Compound, Symmetry, Case, Theory, Remark, Change in the fault energy per 1% of sites (estimated for a dilute random solution) [mJ/m²]
Pt, Fm-3m, Nb on Pt's site at the coherent twin boundary on (111), DFT (r2SCAN), this method missed its lab check; the reference site may not be converged, -4.7
Hf, "P6_3/mmc, No. 194", Mn solute atom at an Hf lattice site near the I2 SF on (0001), DFT (r2SCAN), this method missed its lab check, -9.5
Os, "P6_3/mmc, No. 194", Se solute atom at an Os lattice site near the I2 SF on (0001), DFT (r2SCAN), this method missed its lab check; the reference site may not be converged, -52.8